Task: estimate the PBEsol result for orthorhombic intermetallic NbWMo₃ (No. 63) (remark: doubtful: it relaxed to a cell whose proportions differ from the given one's by over 8%).
Answer: electronic DOS in a window of about ±0.4 eV centered on the Fermi energy 0.487 states/eV per atom, highest phonon frequency at q = 0 for the cell used in the calculation 266.5 cm⁻¹ and E_mix (ref. W₂Mo₃ and Nb₂Mo₃, both I4/mmm) -16.67 meV atom⁻¹

Task: estimate the PBEsol+D3(BJ) result for trigonal ordered Mg₀.₅Cd₀.₅S₀.₅Te₀.₅ (No. 156).
Answer: ΔH_f -0.7 eV per atom

Task: estimate the vdW-DF3-opt1 result for rhombohedral WTiC₂ (tungsten titanium carbide) (No. 166).
Answer: electronic DOS in a window of about ±0.2 eV centered on the Fermi energy 0.310 states/eV per atom and average electron speed at the Fermi level 6.024 10⁵ m/s

Q: What does r2SCAN give for rhombohedral ordered Hg₀.₄Zn₀.₆S₀.₄Se₀.₆ (No. 160)?
A: The softest optical mode frequency at q = 0 (negative if unstable) is 18.42 cm⁻¹.

Task: estimate the HSE06 result for tetragonal intermetallic BaAg₂AuZn (No. 107).
Answer: computed band gap E_g 0.0 eV

Q: What does HSE06 give for tetragonal SrRuCoAs₂ (strontium ruthenium cobalt arsenide) (No. 119)?
A: The V/N is 19 A^3/atom.

Q: What does HSE06 give for RbCu3SSe (P3m1)?
A: The computed band gap E_g is 2.7 eV.

Task: estimate the LDA result for HfZrCN (P4/mmm).
Answer: C13 109.5 GPa, C33 622.8 GPa, C44 175.7 GPa, Poisson's ratio (Voigt–Reuss–Hill average) 0.208, polycrystalline longitudinal sound velocity 7.250 km s⁻¹ and speed of sound (shear waves, polycrystal) 4.404 km s⁻¹

Q: What does PBEsol give for Mg3Rh2Ir (Cmmm)?
A: The polycrystalline longitudinal sound velocity is 4.977 km s⁻¹, the speed of sound (shear waves, polycrystal) is 2.650 km s⁻¹ and the θ_D^el is 360.3 K.

Q: What does SCAN+rVV10 give for monoclinic In₄AuAgNi₂Cu₂ (No. 8) (remark: doubtful: it includes the strain energy of another functional's geometry)?
A: The ΔH_f is -0.1 eV per atom.

Task: estimate the PET-OMat-S (machine-learned potential) result for tetragonal intermetallic Pd₂CdCu₃ (No. 123) (remark: doubtful: the cell is unstable against strain in DFT).
Answer: C11 117.9 GPa, C12 132.5 GPa, C13 115.4 GPa, C33 153.3 GPa and C44 67.79 GPa

Task: estimate the HSE06 result for ilmenite-type NiMnO₃ (No. 148) (biaxial ε_∥ = -3%, (0001) plane).
Answer: lattice strain perpendicular to the (0001) planes 2.545 %